{"compound": "clean (110) surface of tungsten", "system": "surface W atom (bonded to 10 W, and to C of the adsorbate; 0.1 Å above the adsorbate-free surface's top heavy atom; one of 2 alike) beside intact adsorbed 3-hexyne, at a coverage of 0.88/nm²", "method": "r²SCAN ΔSCF on r²SCAN+rVV10 geometries", "remark": "its lab check passed, but had no case like this", "core-level W 4f7/2 binding energy (from the Fermi level, calibrated to one measured line) [eV]": 31.35, "core-level W 4f7/2 binding-energy shift (relative to the substrate's own line) [eV]": -0.04, "initial-state part of the W 4f7/2 shift (relative to the substrate's own line) [eV]": 0.07, "final-state (screening) part of the W 4f7/2 shift (relative to the substrate's own line) [eV]": -0.11}